Calculated properties

Task: estimate the a learned potential, harmonic, on a structure that the potential relaxed and DFT didn't result for KN4Nb2Rb (Pbca, no. 61).
Answer: lowest Γ-point optical phonon frequency from a machine-learned potential (negative if imaginary) 43 cm-1, highest Γ-point phonon frequency without LO-TO splitting (machine-learning potential) 996 cm-1, lowest cell-doubling zone-boundary phonon frequency (MLIP, imaginary modes shown as negative) 28 cm-1, frequency of the most unstable phonon mode with a machine-learned interatomic potential (negative, or 0 if all modes are stable) 0 cm-1, average phonon frequency from a machine-learning interatomic potential 323 cm-1 and upper edge divided by lower edge of the lowest-frequency gap in the phonon spectrum computed with a machine-learning force field (1 without a gap) 1.14

Q: What does PET-MAD, harmonic (on a structure that the potential relaxed and DFT didn't) give for RbPbF3 (rubidium lead fluoride) (Pnma, no. 62)?
A: The lowest Γ-point optical phonon frequency from a machine-learned potential (negative if imaginary) is 21 cm-1, the highest Γ-point phonon frequency without LO-TO splitting (machine-learning potential) is 394 cm-1, the lowest cell-doubling zone-boundary phonon frequency (MLIP, imaginary modes shown as negative) is 13 cm-1, the frequency of the most unstable phonon mode with a machine-learned interatomic potential (negative, or 0 if all modes are stable) is 0 cm-1, the maximum phonon frequency (machine-learning potential) is 394 cm-1 and the average phonon frequency from a machine-learning interatomic potential is 131 cm-1.

Q: What does a learned potential, harmonic, on a structure that the potential relaxed and DFT didn't give for Be3CaO4 (Ama2, no. 40)?
A: The lowest Γ-point optical phonon frequency from a machine-learned potential (negative if imaginary) is 85 cm-1, the highest Γ-point phonon frequency without LO-TO splitting (machine-learning potential) is 1021 cm-1, the lowest cell-doubling zone-boundary phonon frequency (MLIP, imaginary modes shown as negative) is 19 cm-1, the frequency of the most unstable phonon mode with a machine-learned interatomic potential (negative, or 0 if all modes are stable) is 0 cm-1, the maximum phonon frequency (machine-learning potential) is 1152 cm-1 and the average phonon frequency from a machine-learning interatomic potential is 545 cm-1.

Task: estimate the a learned potential, harmonic, on a structure that the potential relaxed and DFT didn't result for Ba5Ga2Ni3O14 (P-3m1, no. 164).
Answer: lowest Γ-point optical phonon frequency from a machine-learned potential (negative if imaginary) -77 cm-1, highest Γ-point phonon frequency without LO-TO splitting (machine-learning potential) 799 cm-1, lowest cell-doubling zone-boundary phonon frequency (MLIP, imaginary modes shown as negative) -76 cm-1, frequency of the most unstable phonon mode with a machine-learned interatomic potential (negative, or 0 if all modes are stable) -77 cm-1 and maximum phonon frequency (machine-learning potential) 815 cm-1

Task: estimate the a learned potential, harmonic, on a structure that the potential relaxed and DFT didn't result for Gd4K6O9 (P2/m, no. 10).
Answer: lowest Γ-point optical phonon frequency from a machine-learned potential (negative if imaginary) 35 cm-1, highest Γ-point phonon frequency without LO-TO splitting (machine-learning potential) 485 cm-1, lowest cell-doubling zone-boundary phonon frequency (MLIP, imaginary modes shown as negative) 16 cm-1, frequency of the most unstable phonon mode with a machine-learned interatomic potential (negative, or 0 if all modes are stable) 0 cm-1, maximum phonon frequency (machine-learning potential) 505 cm-1 and average phonon frequency from a machine-learning interatomic potential 233 cm-1

Q: What does a learned potential, harmonic, on a structure that the potential relaxed and DFT didn't give for Ba2C6Cs2Mg3O18 (R-3, no. 148)?
A: The lowest Γ-point optical phonon frequency from a machine-learned potential (negative if imaginary) is 29 cm-1, the highest Γ-point phonon frequency without LO-TO splitting (machine-learning potential) is 1486 cm-1, the lowest cell-doubling zone-boundary phonon frequency (MLIP, imaginary modes shown as negative) is 17 cm-1, the frequency of the most unstable phonon mode with a machine-learned interatomic potential (negative, or 0 if all modes are stable) is 0 cm-1, the maximum phonon frequency (machine-learning potential) is 1586 cm-1 and the average phonon frequency from a machine-learning interatomic potential is 532 cm-1.

Q: What does a learned potential, harmonic, on a structure that the potential relaxed and DFT didn't give for CsLiBr2 (P4/nmm)?
A: The lowest Γ-point optical phonon frequency from a machine-learned potential (negative if imaginary) is 29 cm-1, the highest Γ-point phonon frequency without LO-TO splitting (machine-learning potential) is 363 cm-1, the lowest cell-doubling zone-boundary phonon frequency (MLIP, imaginary modes shown as negative) is 14 cm-1, the frequency of the most unstable phonon mode with a machine-learned interatomic potential (negative, or 0 if all modes are stable) is 0 cm-1, the maximum phonon frequency (machine-learning potential) is 379 cm-1 and the average phonon frequency from a machine-learning interatomic potential is 120 cm-1.

Task: estimate the PET-MAD, harmonic (on a structure that the potential relaxed and DFT didn't) result for BaBiF6Rb (Imm2, no. 44).
Answer: lowest Γ-point optical phonon frequency from a machine-learned potential (negative if imaginary) -69 cm-1, highest Γ-point phonon frequency without LO-TO splitting (machine-learning potential) 395 cm-1, lowest cell-doubling zone-boundary phonon frequency (MLIP, imaginary modes shown as negative) -66 cm-1, frequency of the most unstable phonon mode with a machine-learned interatomic potential (negative, or 0 if all modes are stable) -69 cm-1 and maximum phonon frequency (machine-learning potential) 417 cm-1